Computed values

Formula & Symmetry & System & Method & Result \\
\hline
GaAl3As4 & I-42m & temperature: 300 & r2SCAN & c-axis lattice thermal conductivity at room temperature from the Boltzmann transport equation with r2SCAN 46.05 W/m·K \\
CuBO2 & I-4m2 & - & r2SCAN+U & bulk elastic modulus 218 GPa \\
AgCuSiTe3 & Cc & temperature: 600, bands: hse06, carriers: holes, doping: 19 & strained cells' stresses (r2SCAN+rVV10) & longitudinal elastic modulus (AMSET input) 82 GPa \\
Mg3Al13O2 & P-3m1 & - & r2SCAN & bulk elastic modulus 93 GPa \\
nickel monophosphide (NiP) & Fm-3m & (3 1 0)-oriented surface, NSP calculation & r2SCAN & surface energy σ 0.4 J m-2 \\
ScTiB4 & Pmmm & spin-orbit: if heavy & r2SCAN & lowest principal value of ρ_e-ph at room temperature from r2SCAN with any correction for spin-orbit interaction 7.90 μΩ-cm; r2SCAN electrical resistivity anisotropy ratio (max/min, including any SOC correction) 1.32; electrical resistivity due to phonon scattering at 77 K in the Ziman approximation, using r2SCAN with any correction for spin-orbit interaction 0.24 μΩ-cm; relative increase in electron-phonon resistivity with temperature at room temperature in r²SCAN (spin-orbit correction included, if any) 0.546 % per K; Drude relaxation time at room temperature (r2SCAN, with any spin-orbit correction) 23.9 fs; ω_p (r2SCAN + SOC correction, if any) 4.84 eV \\
V2Ru4CuGe & P4/mmm & element: Ge & r2SCAN, harmonic & lowest Γ-point optical phonon frequency (r2SCAN, negative if imaginary) 77 cm⁻¹; frequency of the top phonon branch at Γ at the r2SCAN level, ignoring LO-TO splitting 303 cm⁻¹; lowest r2SCAN phonon frequency at zone-boundary points q = G/2 (negative if imaginary) -15 cm⁻¹; frequency of the most unstable phonon mode from r2SCAN (negative, or 0 if all modes are stable) -15 cm⁻¹; highest phonon frequency calculated with r2SCAN 303 cm⁻¹ \\
BaLuAgTe3 & Cmcm & - & r2SCAN & crystallographic density D_x 6.93 g/cm3; E_hull (compound itself excluded from the hull) -11 meV per atom; E_coh per atom 4.10 eV atom⁻¹ \\
Li2Sc2CO2 & R-3m & - & r2SCAN & bulk elastic modulus 137 GPa \\
HfCuSi & Pnma & - & PBEsol & formation enthalpy -0.7 eV atom⁻¹ \\
garnet-type Li3Lu3Te2O12 & - & - & r2SCAN & formation enthalpy -2.5 eV atom⁻¹ \\
double perovskite Ba2ScNbO6 & - & - & r2SCAN & crystallographic density D_x 6.04 g/cm3; E_hull (compound itself excluded from the hull) -88 meV per atom; E_coh per atom 6.58 eV atom⁻¹ \\